Computed values

| compound | functional | result |
|---|---|---|
| S for Ge in plane 1 (site 3, with 3 Ti, 2 Ge and 1 Si as neighbours) at a contact of amorphous Ti0.50(Si,Ge)0.50 on Si0.5Ge0.5, sample 2 | HSE06 + SOC | segregation energy from the bulk -2.34 eV; shift of the electron barrier 0.103 eV |
| O-doped Mo Σ9(114) grain boundary (small-volume substitutional site) | LDA (VASP, on a learned potential's structure) | segregation energy per defect -1.99 eV; boundary energy 0.564 J/m² |
| Sb migration along the O–Si⁴⁺–O path in a-SiO2 containing an oxygen vacancy (around site 105, Si–O–Si angles 144° and 167°) | HSE06 | formation energy relative to the atom in crystalline Si 3.44 eV; energy change in the hop -0.628 eV |
| (10-14) Ru GB with F solute in interstitial void 2 | PET-MAD (a learned potential) | segregation energy per defect -2.76 eV; boundary energy -0.0438 J/m²; excess volume 0.506 Å |
| O_ads on Rh/Ir(111) capped with one monolayer of Pd (strain = +1%) | r²SCAN (our DFT code) | O adsorption energy at 1/4 ML -1.10 eV; O adsorption energy from 1/4 to 1/2 ML -0.594 eV; O adsorption energy from 1/2 to 1 ML 0.547 eV; change in work function at 1/4 ML 0.81 eV |
| Σ3 (111) twin boundary in molybdenum | LDA (SIESTA, unrelaxed, basis: double-ζ polarised, transmission mesh ang: 130) | specific resistance 0.7544 fΩ m² |
| S-doped Ru (11-21) GB (model 2, interstitial site 1) | PET-MAD (a learned potential) | segregation energy per defect -2.72 eV; excess volume 0.229 Å |
| oxygen on a monolayer of Ti on Pt(111) at +1% strain | PET-MAD (a learned potential) | O adsorption energy at 1/4 ML -6.74 eV; O adsorption energy from 1/4 to 1/2 ML -6.71 eV; O adsorption energy from 1/2 to 1 ML -6.01 eV; upright O vibration at 1/4 ML 499 cm⁻¹ |
| substitutional tin dopant at the a-Ti0.50(Si,Ge)0.50-on-Si0.5Ge0.5 contact (wide sample 1, atomic layer 2, Si site 1, neighbouring atoms: 3 Ge and 1 Si) | a tunnelling model on r²SCAN (VASP, relaxed) | log10 of the contact resistivity in Ω cm² -8.85 |
| In-doped a-Ti0.50(Si,Ge)0.50/Si0.5Ge0.5 contact (wide-cell sample 7, dopant on Ge site 5 in plane 3, with 2 Ge and 2 Si neighbors) | a tunnelling model on r²SCAN (VASP, relaxed) | log10 of the contact resistivity in Ω cm² -9.24 |
| Σ7 twist (111) grain boundary in Cu with S in hole 1 and S for its roomy atom | PET-MAD (a learned potential) | segregation energy per defect 0.364 eV; boundary energy 0.672 J/m²; excess volume 1.10 Å |
| insertion of BCl into the H3C–SiH3 bond | CCSD(T) (Psi4, basis: jun-cc-pV(T+d)Z) | insertion barrier 104.34 kJ/mol; reaction energy -237.02 kJ/mol; singlet-triplet gap of the attacker 243.07 kJ/mol |
| Tl migration along O–Si⁴⁺–O at the Si(001)/SiO2 interface (model A, site 27, Si–O–Si angles 148° and 154°) | PET-MAD (a learned potential) | energy change in the hop 0.0371 eV; migration barrier 0.93 eV |
| H migration along P–Si⁴⁺–O (P substituting for O) in amorphous SiO2 (model E, around site 31, Si–O–Si angles 120° and 120°) | HSE06 | formation energy relative to the atom in crystalline Si -2.96 eV; energy change in the hop 2.19 eV; migration barrier 2.36 eV |
| P hopping along Si²⁺-O-Si²⁺ at a thick Si(001)/SiO2 interface, model D (across 19: Si-O-Si 147°) at +0.5% strain | HSE06 (CP2K, on a learned potential's structure) | formation energy relative to the atom in crystalline Si 2.56 eV; energy change in the hop 0.129 eV |
| insertion of SiF2 into the H3Si–F bond | OrbMol (a learned potential, on PBE0 structures) | binding energy of the complex 14.23 kJ/mol; insertion barrier 65.16 kJ/mol; reaction energy -139.81 kJ/mol |
| insertion of CF(OCH3) into the H3Ge–PH2 bond | OrbMol (a learned potential, on PBE0 structures) | binding energy of the complex 8.59 kJ/mol; insertion barrier 125.58 kJ/mol; reaction energy -117.65 kJ/mol |
| Ga substituting for Si on the film side of the interface between Si and amorphous Zr0.50Si0.50 (sample 1, site 1, coordinated by 2 Zr and 3 Si) | r²SCAN (VASP, relaxed) | segregation energy from the bulk -1.17 eV; shift of the electron barrier -0.0444 eV; volume added by the dopant -1.88 Å³ |
| a Σ13(510) grain boundary in Mo with C in hole 1 and C for its tight atom | PET-MAD (a learned potential) | segregation energy per defect -1.33 eV; boundary energy -6.87e-05 J/m²; excess volume 0.727 Å |
| Σ5(210) grain boundary in Rh with S at interstitial site 1 and C at interstitial site 2 | r²SCAN (our DFT code, on a learned potential's structure, coarse mesh) | segregation energy per defect -1.06 eV; boundary energy -0.641 J/m² |
| oxygen on a monolayer of Al on Ir on Al(111) | the mean of r²SCAN and BEEF-vdW | O adsorption energy at 1/4 ML -4.64 eV; O adsorption energy from 1/4 to 1/2 ML -4.67 eV; O adsorption energy from 1/2 to 1 ML -5.31 eV; change in work function at 1/4 ML 0.20 eV; upright O vibration at 1/4 ML 451 cm⁻¹; energy of swapping the top two layers under oxygen 2.4 eV/atom |
| oxygen on a monolayer of Al on Pt on Al(111) at -4.9% strain | PET-MAD (a learned potential) | O adsorption energy at 1/4 ML -5.24 eV; O adsorption energy from 1/4 to 1/2 ML -5.69 eV; O adsorption energy from 1/2 to 1 ML -6.19 eV; upright O vibration at 1/4 ML 470 cm⁻¹ |
| oxygen on W(110), after 10 L of O2 at 300 K | kinetic Monte Carlo on r²SCAN (VASP) | oxygen coverage 0.25 ML |
| oxygen on the (111) face of iridium subjected to +5% strain | HSE06 (VASP) | O adsorption energy at 1/4 ML -1.38 eV; change in work function at 1/4 ML 0.15 eV |